Simulation summary

SrCa2V2O8 (C2/m) by r²SCAN (remark: doubtful: the cell and its end members may not have kept one structure) → E_mix (ref. Ca3V2O8 and Sr3V2O8, both C2/m) -0.083 meV per atom
Ca1 O8 Sr2 V2 (Cm) by vdW-DF3-opt2 (remark: doubtful: it includes the strain energy of another functional's geometry) → E_mix (ref. Ca3V2O8 and Sr3V2O8, both C2/m) 5.783 meV per atom